First-principles data

[DFT-r2SCAN] monoclinic hafnium(IV) oxide (P21/c), Si_Hf-Ba_Hf, defect charge of -2 (remark: such values missed their lab check): O 1s initial-state CLS (binding-energy scale, perfect-crystal reference) of one atom at a distance of 4.5 Å from the defect centre = -0.84 eV